Calculated properties

a free-standing (111) film of 5 cation layers cut from monoclinic (P21/c) Hf0.5Zr0.5O2, Hf and Zr in alternate planes, with 1 H2O taken up on each face per 49 Å² cell by r2SCAN+rVV10 (remark: not checked against measurements; sensitive to the arrangement of H) => average bond length of 1-fold cation-coordinated OH at the termination with the higher vacuum level 2.05 Å, average net Bader charge of OH with 1 cation neighbor at the higher-vacuum-level surface -0.66 e, average cation–OH bond length for OH coordinated to 2 cations on the higher-vacuum-level face 2.12 Å, atoms-in-molecules (AIM) charge averaged over OH species bonded to 2 cations on the face with the higher-lying vacuum level -0.67 e